Simulation summary

compound	space group	system	method	remark	result
O(2×2)/Ru(0001) surface with hcp-site O at 1/4 ML coverage	-	C atom (bonded to 2 O and C) of intact adsorbed tBuCOOH, 0.99 nm⁻² coverage	PBEsol ΔSCF on r2SCAN+rVV10 geometries	not checked against measurements	core-level C 1s binding-energy shift (relative to C bonded to 2 O and C in gaseous tBuCOOH, after adding the adsorbate-free surface's work function) -1.85 eV
Si3H8(a) + Cl(a) → SiH3SiH2SiH2(a) + HCl(a) on tetragonal WSi2(112) (Si-terminated)	-	-	r2SCAN+rVV10//rev-vdW-DF2	the same calculation in rev-vdW-DF2 missed its lab check	ETS − EIS, with the reactants adsorbed separately as the initial state 1.47 eV
H adatom on Mo(110) already carrying 1.1 C6H6 species/nm²	-	surface cell area 1.75 nm²	RPBE//rev-vdW-DF2	the same calculation in rev-vdW-DF2 missed its lab check on clean surfaces	formation energy relative to H2(g) -0.59 eV
diamond cubic Si	Fd-3m	zinc-copper pair (Zn_Si–Cu_i), charge +1, spin 1, about C3v symmetry, nucleus: Si with 4 Si at 2.35 to 2.38 Å and 1 Cu at 2.55 Å, 2.35 Å from the atom with the most spin, mean of 3 alike	DD-PBE0 on HSE06 geometries	the ground state is unsure; probably depends on the cell's size	Voronoi spin population of the atom 0.013 electrons
the gas-phase reaction YCp3(OMe2) → YCp3 + Me2O	-	-	PBE0-D3(BJ)	-	Y-O internuclear distance to the outgoing ligand in the undissociated reactant 2.550 angstrom; overall Wiberg-Mayer bond order between the leaving ligand and the rest of the complex 0.24; k_rel (relaxed force constant) of the bond undergoing dissociation 36 N/m; Bader charge of the leaving ligand in the reactant 0.01 e; unrelaxed electronic dissociation energy 74 kJ mol⁻¹
gas-phase MoH2Cl2 fragmenting into MoHCl2 and atomic hydrogen	-	-	r2SCAN-D4//ωB97X-D3(BJ)	not checked against measurements	bond strength (BDE, 0 K) 2.56 eV
hexagonal La2O3	-	aluminum at the lanthanum position, +1 charge state, S = 1/2, symmetry close to Cs	PBEsol on HSE06 geometries	-	summed spin population Σρ(Al) 0.00 electrons; summed spin population Σρ(La) -0.01 electrons; summed spin population Σρ(O) 1.01 electrons
[Zn(C6H5N3)(H2O)5]²⁺(aq)	-	octahedral, singlet, ligand bound by 1 ring N, protonated at ring N; ligand, in any protonation state: benzotriazole	ωB97M-V/SMD//B3LYP-D4 with no outer waters	-	orbital energy of the HOMO -9.336 eV; LUMO eigenvalue (state may have diffuse character) 0.185 eV; implicit solvation energy -810.6 kJ mol⁻¹; dipole moment in the center-of-mass frame 12.23 D
a-InGaZnO4 model prepared by cooling at 3 K/ps	-	O atom (bonded to 2 In and 2 Zn at 2.03 to 2.21 Å), melt-quench model no. 5, without defects	r2SCAN with semicore states	such values missed their lab check; a learned potential made the glass	nuclear quadrupole coupling constant C_Q of ¹⁷O 3.19 MHz
a-InGaZnO (In:Ga:Zn = 4:2:3)	-	O atom (neighbours Zn at 1.95 Å (which has 4 O), Ga at 1.99 Å (5 O), In at 2.10 Å (5 O)), melt-quench model no. 2, without defects, 1 eV smearing, energy calibration from the experimental ZnO peak position	r2SCAN with half a core hole	not checked against measurements; a learned potential made the glass	O K-edge XAS peak cross-section (1st of 4 peaks) 1.15 Mb; oxygen K-edge photoabsorption cross section at peak 2 of 4 0.85 Mb; photoabsorption cross-section σ at the 3rd of 4 O K-edge peaks 0.49 Mb; O K-edge XAS peak cross-section (peak 4 of 4) 0.43 Mb
non-crystalline In-Zn oxide of metal composition In:Zn = 1:5	-	O atom (of a hydroxyl; neighbours Zn at 2.00 Å (which has 4 O), Zn at 2.07 Å (4 O), In at 2.22 Å (5 O); H at 0.983 Å; 0.98 Å from the defect) at an O vacancy holding two H (charge +2; as one H on metal and a hydroxyl; the missing O was bonded to 1 In and 3 Zn; nearest metals Zn at 1.9 Å, Zn at 2.2 Å, In at 2.3 Å, Zn at 2.8 Å and Zn at 3.1 Å)	LAK ΔSCF on r2SCAN geometries	a learned potential made the glass; without the cell's charged background, about 0.2 eV higher per unit of positive charge	O 1s binding energy relative to the average for oxygen in the defect-free film 2.27 eV
wurtzite CdSe	-	titanium interstitial	r2SCAN+rVV10 with HSE06 band edges	a lower state may be missing; a further charge may be stable	highest stable charge q 3 e; lowest stable net charge 1 e